crystal & symmetry & case & theory & remark & result \\
\hline
F$_{2}$ on H-terminated Si(111), all top-layer Si dangling bonds capped by H & - & coverage 0.87 per nm², reacted: split into 2 × F (on Si), 1 F-F bond opened & r²SCAN+rVV10 & not checked against measurements & energy of reactive adsorption from the gas phase, negative for exothermic adsorption -7.30 eV \\
the reaction Ni(tmeda)Cl2* + Si* → Ni(tmeda)Cl* + SiCl* on Si-terminated NiSi2(111) & - & tmeda: tetramethylethylenediamine & RPBE//rev-vdW-DF2 & further bonds break past the saddle & activation barrier with respect to the separately adsorbed reactants 0.67 eV \\
low-density amorphous structure of InGaZnO$_{4}$ at 5.53 grams per cubic centimetre & - & O atom (bonded to 1 In, 1 Ga and 2 Zn; 3.45 Å from the defect) at an O vacancy (charge 0; the missing O was bonded to 2 In and 1 Ga; nearest metals In at 1.9 Å, In at 2.0 Å, Ga at 2.9 Å, Zn at 3.9 Å and Zn at 4.0 Å) & r2SCAN & not checked against measurements; a learned potential made the glass; with the core hole its sign may differ & initial-state O 1s core-level binding energy shift relative to the O average in the defect-free film 0.13 eV; O 1s binding energy shift in the initial-state approximation, relative to the same atom without the defect -0.14 eV \\
clean RuAl(110) surface & - & C atom (bonded to H, 2 C and Ru; one of 8 alike) of intact adsorbed RuCp2, θ = 1.00 nm⁻² & r²SCAN ΔSCF on r²SCAN+rVV10 geometries & its lab check passed, but had no case like this; at best metastable, as a reacted form is lower; the hole is probably overscreened in this small cell; a charge-transfer final state, so the main line may lie higher & binding energy of the C 1s photoemission line (zero at the Fermi level, calibrated using one measured line) 285.31 eV \\
slab model of the orthorhombic Pca21 Hf$_{0.5}$Zr$_{0.5}$O$_{2}$ (110) surface (free-standing, 8 cation layers) & - & P ∥ c, alternating Hf/Zr planes, 1 NH$_{3}$(ads)/37 Å² on each face & r²SCAN+rVV10 & not checked against measurements & average cation Bader charge in cation layer 1 from the surface (averaged over both surfaces) 2.62 e; average cation Bader charge in cation layer 2 from the surface (averaged over both surfaces) 2.66 e; average cation Bader charge in cation layer 3 from the surface (averaged over both surfaces) 2.67 e; average cation Bader charge in cation layer 4 from the surface (averaged over both surfaces) 2.67 e \\
formation of RuOF$_{3}$ and SiCl$_{3}$F from RuOF$_{4}$ and SiCl$_{3}$ via gas-phase abstraction & - & - & r²SCAN-D4//ωB97X-D3(BJ) & the same calculation in ωB97M-V missed its lab check on transition metals' reaction enthalpies & enthalpy of reaction at 298 K -300.9 kJ/mol \\
(111)-oriented CoSi$_{2}$ with a bare surface ending in the atomic planes Si, Co, Si & - & Cl atom (bonded to Si and Co of the surface) of reacted TaCl5 (split into Cl3Ta (on Co and Si), Cl (on Si) and Cl (on Co and Si)), θ = 0.91 nm⁻² & r²SCAN on r²SCAN+rVV10 geometries & other products may be lower & Q$_{Bader}$ of Cl (ground state) -0.66 e; Bader charge on core-ionised Cl, counting the hole's positive charge -0.09 e; Bader electrons gained by the adsorbate upon core-hole creation (overestimates the charge transfer) 0.50 \\
gaseous Si(CF3)Cl2 & - & name: dichloro(trifluoromethyl)silicon & PBE0-D3(BJ)//ωB97X-D3(BJ) & this method's mean absolute error is over its lab check's limit & EA_ad 2.89 eV \\
clean amorphous HfO$_{2}$ surface & - & ligand transfer O* + CCl4 → O-CCl3* + Cl*, which hands Cl to a top Hf atom (originally bonded to 5 O), 1.19 nm² surface cell & transition-state theory on HSE06-D3(BJ)//r²SCAN+rVV10 & not checked against measurements; a lower path may exist; one patch of a glass that a learned potential made & log10 of the pseudo-first-order rate constant in s⁻¹ per free site, from the gas at 1 Torr and 150 °C 2.6; log10 of the pseudo-first-order rate constant in s⁻¹ per free site, from the gas at 1 Torr and 250 °C 2.5; log10 of the pseudo-first-order rate constant in s⁻¹ per free site, from the gas at 1 Torr and 350 °C 2.5; log10 of the rate constant (s⁻¹) from the adsorbed state at 150 °C 2.8; log10 of the rate constant (s⁻¹) from the adsorbed state at 250 °C 4.7; log10 of the rate constant (s⁻¹) from the adsorbed state at 350 °C 6.1 \\
2H-MoSe$_{2}$ & P6$_{3}$/mmc & Mg-on-Mo substitution & HSE06 & - & nearest-neighbour Mg–Se distance, charge state 0 2.60 Å; distance of the Mg atom from the lattice site, charge 0 0.02 Å; nearest-neighbour Mg–Se distance, charge state -1 2.60 Å; distance of the Mg atom from the lattice site, charge -1 0.03 Å; nearest-neighbour Mg–Se distance, charge state -2 2.60 Å; distance of the Mg atom from the lattice site, charge -2 0.04 Å \\
Cl atom loss from gaseous GeFCl to form GeF & - & - & ωB97M-V//ωB97X-D3(BJ) & not checked against measurements & bond dissociation energy at 0 K 4.23 eV \\
Cl substituting for Ni at the Σ3 (111)[1$\bar{1}$0] symmetric tilt grain boundary in CsCl-type NiAl & - & segregant areal density 1.76 nm^-2 & r2SCAN & not checked against measurements & most-stable-site segregation energy, bulk NiAl same-site reference, negative when bound -1.70 eV \\